First-principles data

Rb2BiSbAl2O7 in P3m1, no. 156 by PBE → calculated density 4.426 g/cm^3, average nearest-neighbor distance ⟨d_NN⟩ 2.014 Å, cell parameter a 5.799 Å, cell length c 8.601 Å, mean nearest-neighbour (NN) distance of antimony for a coordination number of 3 1.977 Å, mean nearest-neighbour (NN) distance of bismuth for a coordination number of 3 2.079 Å
ordered LiZnAs0.5P0.5 in P-4m2, no. 115 by PBE → calculated density 4.135 g/cm^3, average nearest-neighbor distance ⟨d_NN⟩ 2.522 Å, mean nearest-neighbour (NN) distance of phosphorus for a coordination number of 8 2.516 Å, mean nearest-neighbour (NN) distance of arsenic for a coordination number of 8 2.560 Å
ordered Al0.75Ga0.25P0.75As0.25 in Cm, no. 8 by PBEsol → calculated density 3.156 g/cm^3, average nearest-neighbor distance ⟨d_NN⟩ 2.374 Å, cell parameter a 12.93 Å, unit-cell parameter b 3.899 Å, cell length c 6.752 Å, conventional-cell β 100.0 deg
TiNb2MnP2 in Pmn21 by PBEsol → calculated density 7.045 g/cm^3, average nearest-neighbor distance ⟨d_NN⟩ 2.427 Å, cell parameter a 3.431 Å, unit-cell parameter b 6.358 Å, cell length c 7.577 Å, mean nearest-neighbour (NN) distance of titanium for a coordination number of 6 2.478 Å
Ta3NbN4Br4 in P3m1 by PBE+D3(BJ) → calculated density 8.180 g/cm^3, average nearest-neighbor distance ⟨d_NN⟩ 2.257 Å, cell parameter a 3.263 Å, cell length c 22.26 Å, mean nearest-neighbour (NN) distance of niobium for a coordination number of 3 2.019 Å, mean nearest-neighbour (NN) distance of tantalum for a coordination number of 3 2.258 Å
Sn2Ge2TeSe3 in Cm by r2SCAN → calculated density 5.733 g/cm^3, average nearest-neighbor distance ⟨d_NN⟩ 2.744 Å, cell parameter a 14.87 Å, unit-cell parameter b 4.136 Å, cell length c 7.123 Å, conventional-cell β 98.81 deg
LiZnPSe4 in I-4, no. 82 by PBEsol → calculated density 4.107 g/cm^3, average nearest-neighbor distance ⟨d_NN⟩ 2.300 Å, cell parameter a 6.029 Å, cell length c 9.324 Å, mean nearest-neighbour (NN) distance of selenium for a coordination number of 3 2.401 Å
LuSc3Os8 in P3m1, no. 156 by r2SCAN → calculated density 15.14 g/cm^3, average nearest-neighbor distance ⟨d_NN⟩ 2.703 Å, cell parameter a 5.182 Å, cell length c 8.638 Å, mean nearest-neighbour (NN) distance of lutetium for a coordination number of 16 3.097 Å, mean nearest-neighbour (NN) distance of scandium for a coordination number of 16 3.087 Å
AlSiGeTaO8 in I-4m2, no. 119 by LDA → calculated density 6.110 g/cm^3, average nearest-neighbor distance ⟨d_NN⟩ 1.724 Å, cell parameter a 6.228 Å, cell length c 6.118 Å, mean nearest-neighbour (NN) distance of silicon for a coordination number of 4 1.612 Å, mean nearest-neighbour (NN) distance of germanium for a coordination number of 4 1.751 Å
ordered Na0.75Li0.25Ge2N3 in Cm, no. 8 by PBEsol → calculated density 4.756 g/cm^3, average nearest-neighbor distance ⟨d_NN⟩ 1.901 Å, cell parameter a 11.72 Å, unit-cell parameter b 9.825 Å, cell length c 5.735 Å, conventional-cell β 119.3 deg
ordered Ga0.5Al0.5Sb0.25As0.75 in Fmm2, no. 42 by PBEsol → calculated density 4.623 g/cm^3, average nearest-neighbor distance ⟨d_NN⟩ 2.480 Å, cell parameter a 8.193 Å, unit-cell parameter b 8.194 Å, cell length c 11.55 Å, mean nearest-neighbour (NN) distance of antimony for a coordination number of 4 2.619 Å
In6AlGaN8 in Pm by PBE → calculated density 6.322 g/cm^3, average nearest-neighbor distance ⟨d_NN⟩ 2.072 Å, cell parameter a 6.962 Å, unit-cell parameter b 3.458 Å, cell length c 10.39 Å, conventional-cell β 109.5 deg